Simulation summary

Crystal  Space group  Case  Theory  Remark  Result  experimental value
c-BAs  -  -  r2SCAN  -  density 5.20 g/cm³; cohesive energy 4.63 eV/atom  density = 5.22 g/cm³ (zincblende, 300 K)
Ni3PdO8(02-21) slab  #166  non-spin-polarized  r2SCAN  -  ionization potential 6.8 eV  -
Sr2MnWO6(112) slab  #14  -  r2SCAN  -  surface energy 1.1 J/m²  -
Lu2AgSi3  #44  -  LDA  -  bulk modulus 114 GPa  -
PdCdAs(116) slab  #139  -  r2SCAN  -  surface energy 0.8 J/m²  -
LiLaSn  F-43m  -  r2SCAN  -  volume 27 Å³ per atom  -
Zn2SiS4  #82  -  r2SCAN+rVV10  -  density-of-states mass of the electrons 0.51 mₑ; density-of-states mass of the holes 3.08 mₑ; electrons' least distance to the next band, among the states near their edge 0.08 eV; electron mass in the lightest direction 0.39 mₑ; electron mass in the heaviest direction 0.86 mₑ; distance from the electrons' edge to the other spin's 0.00 eV  -
Zr3SeS5  Pnma  -  r2SCAN  -  electronic permittivity by r2SCAN 8.83  -
Pd5BH4  R-3m  -  r2SCAN with the coupling to phonons  -  Sommerfeld coefficient γ in r2SCAN 8.05 mJ/(mol K²)  -
Co3Ge4Si3  #229  -  r2SCAN  -  net magnetic moment 0.0 μB per atom  -
SrCaNi2H6  Fm-3m  -  PBEsol  -  phonon-limited resistivity at 300 K along the best direction 3.29 μΩ cm; ratio of the highest to the lowest resistivity by direction 1.00; phonon-limited resistivity at 77 K by Ziman's formula 0.18 μΩ cm; rise of the phonon-limited resistivity with temperature at 300 K 0.751 % per K; Drude lifetime of the electrons at 300 K 57.6 fs; plasma energy in PBEsol 5.08 eV  -
Ti6InSb  #200  -  r2SCAN  -  calculated band gap 0.0 eV  -
W2Re2Al3  I4/mmm  -  r2SCAN  -  mean linear thermal expansion at 300 K in the full quasi-harmonic approximation by r2SCAN 6.7 10⁻⁶/K; share of the positive part of the expansion at 300 K that modes with a negative Grüneisen parameter cancel, by r2SCAN 0.00 %  -
HfZrCN  #160  -  r2SCAN  -  net magnetic moment 0.0 μB per atom  -
TiSb2O5(110) slab  #15  -  r2SCAN+rVV10  -  surface energy 0.3 J/m²  -
Rb2Na2Sn2Sb2BrCl(10-17) slab  #160  -  r2SCAN+rVV10  may be polar  surface energy 0.4 J/m²  -